When TaNbTe5 [Pm] is calculated with PET-OMAD-S (machine-learned potential) (remark: without LO-TO splitting), the top optical phonon is 228 cm⁻¹.

When β1-PdZn ([001] axis strained by +1.6%, remaining dimensions unchanged) is calculated with PBE (remark: without LO-TO splitting), the top optical phonon is 188 cm⁻¹.

When orthorhombic SnVGe2 [Pmm2] is calculated with PBEsol (remark: without LO-TO splitting), the top optical phonon is 327 cm⁻¹.

When NbCo2 [Fd-3m] is calculated with SevenNet-0 (machine-learned potential) (remark: without LO-TO splitting), the top optical phonon is 299 cm⁻¹.

We ran PBEsol on chalcopyrite cadmium tin phosphide [I-42d] (remark: without LO-TO splitting) and found that its top optical phonon is 339 cm⁻¹.

When monoclinic Ge4STe3 [Pm] is calculated with SevenNet-l3i5 (machine-learned potential) (remark: without LO-TO splitting), the top optical phonon is 204 cm⁻¹.

We ran PBEsol on trigonal MgCd2ZnS4 [P3m1] (uniaxial [11-20] strain of -3.6%) (remark: without LO-TO splitting) and found that its top optical phonon is 380 cm⁻¹.

We ran MACE-MPA-0 (machine-learned potential) on trigonal HgZn5S3Se3 [P3m1] (remark: without LO-TO splitting) and found that its top optical phonon is 304 cm⁻¹.